Simulation summary

## ZrBr3 in P63/mcm
r2SCAN+rVV10 results
ΔEf: -1.58 eV atom⁻¹
measured: formation enthalpy = -632 kJ/mol (hexagonal)

## CsMnWBr6 in F-43m
r2SCAN+rVV10 results
ΔEf: -0.93 eV atom⁻¹